When Be$_2$HgS$_5$Zn$_2$ in Cmc2$_1$ is calculated with r2SCAN+rVV10, the crystal density is 4.66 g/cm^3, the E$_{hull}$ (compound itself excluded from the hull) is 26 meV atom⁻¹ and the cohesive energy per atom is 3.62 eV/atom. We ran r2SCAN+U on Co2O3 in C2/m and found that its crystal density is 5.66 g/cm^3 and its E$_{hull}$ (compound itself excluded from the hull) is 115 meV atom⁻¹. As measured, Co2O3 (phase not stated) has a density of 5.18 g/cm³ (288 to 298 K). When AlN$_2$Ta in P6$_3$/mmc is calculated with DFT-r2SCAN, the crystal density is 10.32 g/cm^3, the E$_{hull}$ (compound itself excluded from the hull) is 102 meV atom⁻¹, the cohesive energy per atom is 6.67 eV/atom and the DOS at the Fermi level is 0.01 per eV per atom. When Cs2Cu2SnO4 in C2/c is calculated with DFT-r2SCAN, the crystal density is 4.49 g/cm^3, the E$_{hull}$ (compound itself excluded from the hull) is 56 meV atom⁻¹ and the cohesive energy per atom is 3.94 eV/atom. We ran DFT-r2SCAN on Ba2CaSc4In3O2 in I4/mmm and found that its crystal density is 4.95 g/cm^3, its E$_{hull}$ (compound itself excluded from the hull) is 60 meV atom⁻¹, its cohesive energy per atom is 4.30 eV/atom and its DOS at the Fermi level is 0.49 per eV per atom. We ran DFT-PBEsol on Al$_3$Au$_2$Pb in P$\bar{3}$m1 and found that its crystal density is 9.17 g/cm^3, its E$_{hull}$ (compound itself excluded from the hull) is 45 meV atom⁻¹ and its DOS at the Fermi level is 0.34 per eV per atom. We ran r2SCAN+U+rVV10 on O1-NiO2 in P-3m1 and found that its crystal density is 5.21 g/cm^3 and its E$_{hull}$ (compound itself excluded from the hull) is 156 meV atom⁻¹. We ran DFT-r2SCAN on In$_2$NTi$_4$ in I4$_1$/amd and found that its crystal density is 6.48 g/cm^3, its E$_{hull}$ (compound itself excluded from the hull) is 17 meV atom⁻¹, its cohesive energy per atom is 4.82 eV/atom and its DOS at the Fermi level is 0.36 per eV per atom. We ran r2SCAN+rVV10 on AgMg$_3$O$_{12}$P$_3$Pd in C2/c and found that its crystal density is 4.29 g/cm^3, its E$_{hull}$ (compound itself excluded from the hull) is 4 meV atom⁻¹ and its cohesive energy per atom is 5.30 eV/atom. We ran DFT-r2SCAN on O$_9$Ta$_2$Zn$_4$ in P$\bar{3}$c1 and found that its crystal density is 7.77 g/cm^3, its E$_{hull}$ (compound itself excluded from the hull) is 31 meV atom⁻¹ and its cohesive energy per atom is 5.46 eV/atom. We ran r2SCAN+rVV10 on CsCu$_{12}$Ni$_8$Te$_4$ in P4/mmm and found that its crystal density is 7.42 g/cm^3, its E$_{hull}$ (compound itself excluded from the hull) is 44 meV atom⁻¹, its cohesive energy per atom is 4.08 eV/atom and its DOS at the Fermi level is 0.38 per eV per atom. We ran DFT-r2SCAN on BaIr$_2$Zn$_2$ in I4/mmm and found that its crystal density is 10.77 g/cm^3, its E$_{hull}$ (compound itself excluded from the hull) is 98 meV atom⁻¹, its cohesive energy per atom is 4.11 eV/atom and its DOS at the Fermi level is 0.20 per eV per atom. We ran r2SCAN+rVV10 on Au in R$\bar{3}$m and found that its crystal density is 17.93 g/cm^3, its E$_{hull}$ (compound itself excluded from the hull) is 75 meV atom⁻¹, its cohesive energy per atom is 3.74 eV/atom and its DOS at the Fermi level is 0.27 per eV per atom. In the lab, Au (Fm-3m) shows a cohesive energy of 3.82 eV per atom (sublimation enthalpy). In the lab, Au (fc cubic, Fm-3m) shows a density of 19.3 g/cm³ (293 K). We ran r2SCAN+rVV10 on BaKRbSiTe$_4$ in I222 and found that its crystal density is 4.49 g/cm^3 and its cohesive energy per atom is 3.45 eV/atom. We ran DFT-r2SCAN on wurtzite-derived orthorhombic N$_2$SnZn in Pna2$_1$ and found that its crystal density is 6.52 g/cm^3, its E$_{hull}$ (compound itself excluded from the hull) is -69 meV atom⁻¹ and its cohesive energy per atom is 3.64 eV/atom. We ran DFT-r2SCAN on Bi$_3$Ge$_2$MnO$_{11}$ in Pnnn and found that its crystal density is 8.74 g/cm^3, its E$_{hull}$ (compound itself excluded from the hull) is 33 meV atom⁻¹ and its cohesive energy per atom is 4.44 eV/atom. We ran DFT-r2SCAN on CuIr$_{16}$O$_{48}$Sr$_7$ in C2 and found that its crystal density is 7.49 g/cm^3, its E$_{hull}$ (compound itself excluded from the hull) is 47 meV atom⁻¹ and its cohesive energy per atom is 5.00 eV/atom. We ran DFT-r2SCAN on B$_2$CaO$_8$Si$_2$ in P$\bar{1}$ and found that its crystal density is 3.77 g/cm^3, its E$_{hull}$ (compound itself excluded from the hull) is 159 meV atom⁻¹ and its cohesive energy per atom is 6.41 eV/atom. As measured, B2CaO8Si2 (danburite, Pnma) has a density of 3 g/cm³ (298 K). When BiAsO4 in I41/a is calculated with DFT-r2SCAN, the crystal density is 7.61 g/cm^3, the E$_{hull}$ (compound itself excluded from the hull) is -136 meV atom⁻¹ and the cohesive energy per atom is 4.18 eV/atom. In experiments on it, the density is 7.64 g/cm³ (tetrarooseveltite, scheelite type, from X-ray cell). We ran DFT-r2SCAN on CGeMn$_3$ in Pm$\bar{3}$m and found that its crystal density is 6.48 g/cm^3, its E$_{hull}$ (compound itself excluded from the hull) is 53 meV atom⁻¹, its cohesive energy per atom is 4.33 eV/atom and its DOS at the Fermi level is 0.67 per eV per atom. When Be$_4$N$_4$U in P4/nbm is calculated with DFT-r2SCAN, the crystal density is 6.78 g/cm^3, the E$_{hull}$ (compound itself excluded from the hull) is 124 meV atom⁻¹ and the cohesive energy per atom is 5.62 eV/atom. We ran DFT-r2SCAN on Sc2ZrTi2N5 in R3m (no spin) and found that its crystal density is 5.39 g/cm^3, its cohesive energy per atom is 6.73 eV/atom and its DOS at the Fermi level is 0.321 per eV per atom. When Al$_2$N$_4$Sr$_3$ in Pnna is calculated with DFT-r2SCAN, the crystal density is 4.39 g/cm^3 and the cohesive energy per atom is 4.74 eV/atom. As measured, Al2N4Sr3 (orthorhombic) has a density of 4.38 g/cm³ (single crystal, calculated from lattice parameters). We ran DFT-r2SCAN on Fe10Al in I4/mmm and found that its crystal density is 7.42 g/cm^3, its E$_{hull}$ (compound itself excluded from the hull) is 29 meV atom⁻¹, its cohesive energy per atom is 4.61 eV/atom and its DOS at the Fermi level is 0.58 per eV per atom. When KNbB2O6 in Cmc21 is calculated with DFT-r2SCAN, the crystal density is 2.81 g/cm^3, the E$_{hull}$ (compound itself excluded from the hull) is 70 meV atom⁻¹ and the cohesive energy per atom is 6.30 eV/atom. We ran DFT-r2SCAN on Bi$_3$C$_4$CsZr$_6$ in R$\bar{3}$m and found that its crystal density is 7.20 g/cm^3, its E$_{hull}$ (compound itself excluded from the hull) is -45 meV atom⁻¹, its cohesive energy per atom is 6.01 eV/atom and its DOS at the Fermi level is 0.15 per eV per atom. We ran HSEsol on Ba16Ag15Sb15PH in Amm2 and found that its crystal density is 6.47 g/cm^3 and its E$_{hull}$ (compound itself excluded from the hull) is 11 meV atom⁻¹. We ran DFT-r2SCAN on AgBiO$_3$ in Pnn2 and found that its crystal density is 7.89 g/cm^3, its E$_{hull}$ (compound itself excluded from the hull) is 134 meV atom⁻¹ and its cohesive energy per atom is 3.30 eV/atom. As measured, AgBiO3 (ilmenite-type, R-3) has a density of 8.18 g/cm³ (296 K, from unit cell, neutron powder diffraction). We ran DFT-r2SCAN on Zr8B5AsN4 in P-3m1 and found that its crystal density is 6.78 g/cm^3, its E$_{hull}$ (compound itself excluded from the hull) is 83 meV atom⁻¹, its cohesive energy per atom is 6.87 eV/atom and its DOS at the Fermi level is 0.27 per eV per atom. We ran DFT-r2SCAN on Ag$_6$Al$_2$Ta in P4/nmm and found that its crystal density is 9.64 g/cm^3, its E$_{hull}$ (compound itself excluded from the hull) is 62 meV atom⁻¹, its cohesive energy per atom is 3.64 eV/atom and its DOS at the Fermi level is 0.31 per eV per atom. When GeNb$_2$ in Pnnm is calculated with DFT-r2SCAN, the crystal density is 8.21 g/cm^3, the E$_{hull}$ (compound itself excluded from the hull) is 64 meV atom⁻¹, the cohesive energy per atom is 6.03 eV/atom and the DOS at the Fermi level is 0.43 per eV per atom. When AlGaGeRu$_2$ in I4$_1$/amd is calculated with r2SCAN-L, the crystal density is 8.84 g/cm^3 and the DOS at the Fermi level is 0.14 per eV per atom.